Calculated properties

1. P-6m2 InSe (0001) with a R3m MoS2 (0001) overlayer: r2SCAN+rVV10 ideal work of separation (W_sep) 0.27 J/m2, shortest nearest-neighbour distance across the interface 3.40 Å, interfacial dipole shift 0.01 eV
2. HfC on ZnTe(001): r2SCAN interfacial energy 0.85 J/m2
3. R3m MoS2 (0001) with a Fm-3m Ar (111) overlayer: r2SCAN+rVV10 ideal work of separation (W_sep) 0.15 J/m2, shortest nearest-neighbour distance across the interface 3.68 Å, interfacial dipole shift -0.09 eV
4. Pnma YF3 (101)/P21/c GeS2 (001) heterostructure: r2SCAN+rVV10 with HSE06 band edges ΔE_v (YF3 relative to GeS2) -3.57 eV, ΔE_c (YF3 relative to GeS2) 3.28 eV
5. NiGe(212)/Ge(001) interface with P substituted for Ge, 1.55×10¹⁴ cm⁻²: HSE06 (remark: a coarse k-mesh; an idealized interface; the same calculation in r2SCAN failed its lab check) n-type SBH modulation by the interfacial dopant, relative to the undoped contact -0.02 eV
6. Zr (0001)–FeB-type TiSi (110) interface: r2SCAN+rVV10 (remark: this method failed its lab check) separation work 3.23 J/m2, work of adhesion (capped at twice the metal surface energy) 3.23 J/m2
7. R-3c Cr2O3 (0001) with a P63/mmc Hf2S (0001) overlayer: r2SCAN+rVV10 (remark: this method failed a lab check: work of separation) ideal work of separation (W_sep) 2.89 J/m2
8. F-43m VFeSb (100) with a P4/nmm LaOCl (001) overlayer: r2SCAN+rVV10 ideal work of separation (W_sep) 1.07 J/m2, shortest nearest-neighbour distance across the interface 2.40 Å, interfacial dipole shift -0.21 eV